Simulation summary

trigonal In6SnSr2 in P-3m1
functional: MACE-MPA-0 (machine-learned potential)
GH: 4.67 GPa
E_Hill: 13.29 GPa
stiffness matrix element C11: 35.69 GPa
stiffness matrix element C12: 29.58 GPa
stiffness matrix element C13: 23.52 GPa
stiffness matrix element C33: 39.62 GPa

tetragonal CoF4Rb2 in I4/mmm
functional: PBEsol
volume per atom: 16.3 A^3/atom

orthorhombic Al7Ni5 in Pmm2
functional: r2SCAN
average DOS within approximately ±0.4 eV of the Fermi level: 0.448 states/eV per atom

LiCu7O4 in C2/m
functional: r2SCAN
CBM effective mass: 1.70 m0

monoclinic Co2Sc4Sn5 in C2/m
functional: PBEsol
volume per atom: 20.3 A^3/atom

monoclinic C3Ge2Sn3 in Pm, uniaxial strain ∥ [100]: +0.75%
functional: r2SCAN
longest C–neighbour distance in the first coordination sphere: 2.252 angstrom
⟨ε⊥⟩: -0.214 %

trigonal Al3C2NTi9 in P-3m1, ε_biax = -1.2% in the (10-10) plane
functional: MACE-MPA-0 (machine-learned potential)
volume per atom: 14.0 A^3/atom

tetragonal Ag4Ga3Sr2Zn in P-4m2
functional: r2SCAN
volume per atom: 21.8 A^3/atom